We ran DFT (PBEsol) on CoNiFe2 (Imm2) and found that its spin polarization ratio near the Fermi energy is -5.65 % and its maximum spin magnetic moment on a single atom is 2.141 μB.
We ran DFT (PBEsol) on Er2SbSe (R-3m) and found that its spin polarization ratio near the Fermi energy is -94.07 % and its maximum spin magnetic moment on a single atom is 2.447 μB.
When IrCoGe (P4/nmm) is calculated with MS2, the spin polarization ratio near the Fermi energy is -57.57 % and the maximum spin magnetic moment on a single atom is 1.572 μB.
We ran v2-sregTM on vanadium diselenide (R3m) and found that its spin polarization ratio near the Fermi energy is 8.04 % and its maximum spin magnetic moment on a single atom is 0.971 μB.
We ran DFT (PBEsol) on CoNiSn (Cmcm) and found that its spin polarization ratio near the Fermi energy is -42.45 % and its maximum spin magnetic moment on a single atom is 0.883 μB.
When L21 MnFe2Si is calculated with DFT (PBEsol) (remark: doubtful: the average over energy may be far from the value at the Fermi level itself, and can even change the other way), the spin polarization ratio near the Fermi energy is 84.11 %.
When Sc6Ru4FeCo (P4/mmm) (1:1 superlattice) is calculated with HISS, the spin polarization ratio near the Fermi energy is -9.08 % and the maximum spin magnetic moment on a single atom is 3.038 μB.
We ran DFT (PBEsol) on HfPtCo4 (F-43m) and found that its spin polarization ratio near the Fermi energy is -63.91 % and its maximum spin magnetic moment on a single atom is 1.395 μB.